## Ba8Zn3HgO12 [P1]
PBEsol results
electron effective mass: 0.57 m_e

## La₂Ti₂O₇ (lanthanum dititanate) [C2/m, monoclinic]
vdW-DF2 results
remark: doubtful
electron effective mass: 3.17 m_e

## Al2 Se4 Te1 [I4/m, tetragonal]
MS-B86bl results
remark: doubtful
electron effective mass: 0.68 m_e

## Cd1 O7 Pb1 Ta2 [Imma, orthorhombic]
PBEsol results
electron effective mass: 0.76 m_e

## MgAg2SiS4 [I-42m]
r2SCAN results
electron effective mass: 0.25 m_e

## In1 P1 S1 Zn1 [R3m, rhombohedral]
HISS results
electron effective mass: 0.17 m_e

## ordered SiSe₀.₅S₀.₅ [P1, triclinic]
LDA results
remark: doubtful: the gap is so narrow that the bands may be inverted
electron effective mass: 0.33 m_e

## Al1 S3 Si1 [P3̄1m, trigonal]
HLE17 results
electron effective mass: 0.35 m_e

## Sn2PtS6 [C2/m], sheet, 1 layer
HSE06+D3 results
electron effective mass: 0.70 m_e

## FrCrSe2 [R-3m]
OFR2 results
electron effective mass: 0.36 m_e

## KNa2P [Pmmn]
HSE12 results
electron effective mass: 0.16 m_e

## Ag1 Au1 La6 O12 [C2/m, monoclinic]
SCAN+rVV10 results
electron effective mass: 1.82 m_e

## Br4 Fr3 K1 [Cmmm, orthorhombic]
LDA results
electron effective mass: 0.34 m_e

## Co1 Nb1 Pb1 [F4̄3m, cubic]
HSE06 results
electron effective mass: 0.80 m_e

## As1 Ba6 H6 Mg6 P5 [P31m, trigonal]
PBEsol results
electron effective mass: 0.30 m_e

## CdTe (cadmium(II) telluride)
BLYP results
electron effective mass: 0.04 m_e
experiment: electron mass = 0.096 m_e (cubic)